1. monoclinic Bi4S3Te3 (C2/m), 2D sheet, thickness of 2 layers: PBE+D3(BJ) mean distance to the nearest neighbour 2.857 Å, height between the outermost atoms 18.02 Å, mean spacing of the layers 10.16 Å